DFT results

| Formula | Space group | Functional | Result | lab value |
|---|---|---|---|---|
| CaC6 | Cmcm | DFT-r2SCAN | calculated energy band gap 0.00 eV | CaC6 (R-3m): band gap = 0 eV (a metal, no gap) |
| Ru3AlC | Pm-3m | DFT-r2SCAN | net magnetization 0.00 μB/atom | - |